First-principles data

Formula & System & Theory & Remark & ΔV_vac relative to the unmodified surface, referenced to the bulk-like potential in the slab interior [eV] \\
\hline
HF-covered rutile TiO2(110) (7.8 HF/nm², initially bare) & A = 1.15 nm² per surface cell & RPBE//r2SCAN+rVV10 & a rebuilt layer, which a real surface needn't reach; sensitive to the slab's thickness & -0.01 \\
AlN(10-10), with one NH2 on each top Al and one H on each top N, after replacing 6.5 NH2 per nm² by F & A = 0.93 nm² per surface cell & rev-vdW-DF2//r2SCAN+rVV10 & - & 2.44 \\
bromine-modified amorphous InGaZnO4 (bare starting surface, 1.7 substitutions/nm², each replacing one O with 2 Br) & A = 1.16 nm² per surface cell & HSE06//r2SCAN+rVV10 & one patch of a glass that a learned potential made & 0.28 \\
rearranged bare (010)-oriented beta-Ga2O3 surface that has adsorbed 15.3 × 10¹⁴ HCl molecules/cm² & A = 1.37 nm² per surface cell & RPBE//r2SCAN+rVV10 & a rebuilt layer, which a real surface needn't reach & -0.35 \\